metal-ferroelectric-metal stack of (001)-oriented P4mm BaTiO3 and Fe(001) electrodes at zero bias, 16 cation planes thick, ending in TiO2 below and BaO above, bcc Fe strained to fit the film, abrupt single-domain model, polarized away from the top interface, reached by spontaneous reversal from the opposite polarity, at the interface that the polarization points toward; r²SCAN+rVV10 (remark: not checked against measurements); interfacial O–Fe contact density (O in the film, Fe in the electrode) 12.7 per nm²; d_min(O_film–Fe_electrode) 1.93 angstrom; interatomic distance averaged over O(film)···Fe(electrode) contacts 1.93 angstrom; interfacial Ti–Fe contact density (Ti in the film, Fe in the electrode) 31.8 per nm²; d_min(Ti_film–Fe_electrode) 2.73 angstrom; interatomic distance averaged over Ti(film)···Fe(electrode) contacts 2.85 angstrom